Formula, Space group, Theory, Volume per atom [Å³ per atom]
V2MnFe, No. 225, r²SCAN, 13